Computed values

| crystal | case | method | remark | E_th (thermochemical, 0 K) [eV] |
|---|---|---|---|---|
| gas-phase dissociative ionization e⁻ + GaMe(NiPr2) → GaMe + NiPr2⁺ (rearranged) + 2 e⁻ | - | PBE0-D3(BJ)//ωB97X-D3(BJ) | not checked against measurements | 6.64 |
| gas-phase dissociative ionization e⁻ + n-C3F7OCH3 → CH3OCFCF2CF3 + F⁺ + 2 e⁻ | parent molecule: heptafluoropropyl methyl ether | B2GP-PLYP-D3(BJ)//ωB97X-D3(BJ) | this method's mean absolute error is over its lab check's limit | 22.41 |
| gas-phase ion-pair formation e⁻ + iPrCpH → C5H5⁻ (SMILES [C]1=CC=CC1) + iPr⁺ + e⁻ | parent molecule: 1-isopropylcyclopentadiene | PBE0-D3(BJ)//ωB97X-D3(BJ) | not checked against measurements | 10.60 |
| the gas-phase dissociative ionization e⁻ + GaH(NH2) → GaH + NH2⁺ + 2 e⁻ | - | r²SCAN-D4//ωB97X-D3(BJ) | not checked against measurements | 13.36 |
| gas-phase dissociative electron attachment e⁻ + CoH(chd) → Co(chd) + H⁻ | chd: 1,3-cyclohexadiene | r²SCAN-D4//ωB97X-D3(BJ) | not checked against measurements; a ground state's spin is unsure | 2.44 |
| gas-phase dissociative electron attachment e⁻ + YEtCl2 → YCl2 + C2H5⁻ | - | PBE0-D3(BJ)//ωB97X-D3(BJ) | not checked against measurements | 3.10 |
| the gas-phase dissociative electron attachment e⁻ + ZnH(NH2) → Zn(NH2)⁻ + H | - | ωB97M-V//ωB97X-D3(BJ) | not checked against measurements | 2.30 |
| gas-phase dissociative ionization e⁻ + ZnEt(NEt2) → Zn(NEt2)⁺ + C2H5 + 2 e⁻ | - | r²SCAN-D4//ωB97X-D3(BJ) | not checked against measurements | 9.75 |
| the gas-phase dissociative ionization e⁻ + CpH → Cp + H⁺ + 2 e⁻ | parent molecule: cyclopentadiene | CCSD(T)//ωB97X-D3(BJ) | - | 17.09 |
| dissociative electron attachment to gas-phase CH₂FCF₃ yielding CF₃CHF⁻ + H | parent molecule: 1,1,1,2-tetrafluoroethane | ωB97M-V//ωB97X-D3(BJ) | not checked against measurements | 2.79 |
| the gas-phase ion-pair formation e⁻ + TaMeCl2 → TaMeCl⁺ + Cl⁻ + e⁻ | - | r²SCAN-D4//ωB97X-D3(BJ) | not checked against measurements; a ground state's spin is unsure | 8.53 |
| gas-phase EI fragmentation pathway SbH₂(SH) + e⁻ → [SbH₂]⁺ + SH + 2e⁻ | - | ωB97M-V//ωB97X-D3(BJ) | not checked against measurements | 11.12 |
| the gas-phase dissociative electron attachment e⁻ + GeH2MeCl → GeH2Me + Cl⁻ | - | CCSD(T)//ωB97X-D3(BJ) | not checked against measurements | 0.71 |
| the gas-phase dissociative ionization e⁻ + ZrCl(OH)3 → Zr(OH)3 + Cl⁺ + 2 e⁻ | - | PBE0-D3(BJ)//ωB97X-D3(BJ) | not checked against measurements | 18.07 |
| gas-phase dissociative ionization e⁻ + Ir(Me-amd)(CO) → Ir(CO) + Me-amd⁺ (rearranged) + 2 e⁻ | Me-amd: N,N'-dimethylacetamidinato | ωB97M-V//ωB97X-D3(BJ) | not checked against measurements | 11.62 |
| the gas-phase ion-pair formation e⁻ + LuF2 → LuF⁺ + F⁻ + e⁻ | - | ωB97M-V//ωB97X-D3(BJ) | not checked against measurements | 9.58 |